At the r2SCAN meta-GGA level, Cd(Al) in LiMoOsAl [F4̄3m] (1 in 8) shows a DOS within ~0.4 eV of EF of 0.308 states/eV per atom.
According to r2SCAN meta-GGA, TiTa₆W₅ [Immm] has a DOS within ~0.4 eV of EF of 0.855 states/eV per atom.
According to HSEsol, Bi(Si) (next to 6 Pt and 3 Zr) in Zr₃Pt₄Si₄ [C2/m] (1 in 12) has a DOS within ~0.4 eV of EF of 0.275 states/eV per atom.
At the DFT (PBEsol) level, F(S) (next to 2 Hf and 1 Sb) in a sheet of HfSbS₄ (1 in 24) shows a DOS within ~0.4 eV of EF of 0.249 states/eV per atom.
According to HISS, SnTe [P-3m1] has a DOS within ~0.4 eV of EF of 0.131 states/eV per atom.
At the HSE06 hybrid DFT level, a neutral C interstitial in SrIn6Ga2 [P4/mmm] (36-atom cell) shows a DOS within ~0.4 eV of EF of 0.361 states/eV per atom.
According to DFT (PBEsol), neutral V(Nb) (next to 4 C and 2 N) in ZrNbCN [Pmm2] (32-atom cell) has a DOS within ~0.4 eV of EF of 0.308 states/eV per atom.
According to r2SCAN meta-GGA, Te(Se) (site 1 of 4) in TiZr₂TaSe₈ [C2/m] (1 in 16) has a DOS within ~0.4 eV of EF of 0.356 states/eV per atom.
According to r2SCAN meta-GGA, a neutral O interstitial in Zr5N2 [P-1] (28-atom cell) has a DOS within ~0.4 eV of EF of 0.594 states/eV per atom.
At the rev-vdW-DF2 level, neutral V(Ge) in W₃Ge [Pm3̄n] (32-atom cell) shows a DOS within ~0.4 eV of EF of 0.442 states/eV per atom.
At the r²SCAN+D3(BJ) level, Sb substituting for Se (site 3 of 3) in TaW3S5Se3 [P1] (1 in 6) shows a DOS within ~0.4 eV of EF of 0.385 states/eV per atom.
According to HSE06 hybrid DFT, neutral In(Pd) in Sc₄RhPd₂In [R3̄m] (32-atom cell) has a DOS within ~0.4 eV of EF of 0.456 states/eV per atom.
At the DFT (PBEsol) level, Bi(Ge) in MnGaGe [P4/nmm] (1 in 8) shows a DOS within ~0.4 eV of EF of 0.598 states/eV per atom, a spin polarization near the Fermi level of -39.22 %, a cell spin magnetic moment of 12.58 Bohr magnetons and a maximum atom-resolved spin moment of 1.928 Bohr magnetons.
According to r²SCAN+rVV10, Mo₇CrN₈ [P3m1] has a DOS within ~0.4 eV of EF of 0.388 states/eV per atom.
According to HSE06 hybrid DFT, Sr substituting for La in CaLa2CoO6 [R-3] (1 in 8) has a DOS within ~0.4 eV of EF of 0.000 states/eV per atom, a cell spin magnetic moment of 5 Bohr magnetons and a maximum atom-resolved spin moment of 1.862 Bohr magnetons.
At the vdW-DF-cx level, NaPt3O4 [Pm-3n] shows a DOS within ~0.4 eV of EF of 0.255 states/eV per atom.
At the optB88-vdW level, neutral V(Se) (site 2 of 4) in Pt₅SSe₄Te₅ [P3m1] (45-atom cell) shows a DOS within ~0.4 eV of EF of 0.364 states/eV per atom.
At the r2SCAN meta-GGA level, neutral V(Co) (site 5 of 6) in Co₆NiGe₄ [P3m1] (33-atom cell) shows a DOS within ~0.4 eV of EF of 0.702 states/eV per atom, a spin polarization near the Fermi level of -46.03 %, a cell spin magnetic moment of 20.96 Bohr magnetons and a maximum atom-resolved spin moment of 1.798 Bohr magnetons.
At the HSE06 hybrid DFT level, Hf substituting for Nb in Ba3FeNb2O9 [P-3m1] (1 in 6) shows a DOS within ~0.4 eV of EF of 0.091 states/eV per atom, a spin polarization near the Fermi level of -100 %, a cell spin magnetic moment of 13 Bohr magnetons and a maximum atom-resolved spin moment of 3.824 Bohr magnetons.
According to r²SCAN+SOC, Se substituting for Ir in IrO2 [Pa-3] (1 in 16) has a DOS within ~0.4 eV of EF of 0.542 states/eV per atom.
At the DFT-LDA level, As(Ge) (next to 1 Ge and 3 Sn) in Sn₅Ge₇ [P3] (1 in 21) shows a DOS within ~0.4 eV of EF of 0.200 states/eV per atom.
At the r2SCAN meta-GGA level, Pt(Al) (site 2 of 3) in orthorhombic MnAl₆ (1 in 24) shows a DOS within ~0.4 eV of EF of 0.362 states/eV per atom.
According to v2-sregTM, W(Ni) in L10 NiPt (1 in 16) has a DOS within ~0.4 eV of EF of 1.161 states/eV per atom, a spin polarization near the Fermi level of -45.74 %, a cell spin magnetic moment of 15.66 Bohr magnetons and a maximum atom-resolved spin moment of 0.846 Bohr magnetons.
According to r²SCAN+SOC, Ge(O) (site 1 of 3) in γ-trititanium pentoxide [C2/c] (1 in 20) (remark: doubtful: the average over energy may be far from the value at the Fermi level itself, and can even change the other way) has a DOS within ~0.4 eV of EF of 0.609 states/eV per atom.
According to HSE06 hybrid DFT, a neutral vanadium-on-molybdenum antisite in V₂MoAu [P4/mmm] (32-atom cell) has a DOS within ~0.4 eV of EF of 0.812 states/eV per atom.
At the DFT-LDA level, C substituting for P (9-fold site) in MgCo6P4 [P-6m2] (1 in 12) shows a DOS within ~0.4 eV of EF of 0.591 states/eV per atom.
At the BEEF-vdW level, Cr(Al) in γ-titanium aluminide [P4/mmm] (1 in 16) shows a DOS within ~0.4 eV of EF of 0.902 states/eV per atom.
According to DFT-LDA, Cd(Co) in TiCoSi [P6̄2m] (1 in 9) has a DOS within ~0.4 eV of EF of 0.743 states/eV per atom.
At the r2SCAN meta-GGA level, Ga substituting for Al in InAl2 [P-3m1] (1 in 18) shows a DOS within ~0.4 eV of EF of 0.394 states/eV per atom.
At the DFT (PBEsol) level, Te(P) (next to 2 P and 2 W) in WP₄ [C2/c] (1 in 24) shows a DOS within ~0.4 eV of EF of 0.235 states/eV per atom.
At the DFT (PBEsol) level, Ti(Y) (17-fold site) in YSi₃ [I4/mmm] (1 in 8) shows a DOS within ~0.4 eV of EF of 0.415 states/eV per atom.
At the r²SCAN+rVV10 level, LaCu2Sb2Se2O4 [Fmmm] (remark: doubtful: the average over energy may be far from the value at the Fermi level itself, and can even change the other way) shows a DOS within ~0.4 eV of EF of 0.251 states/eV per atom.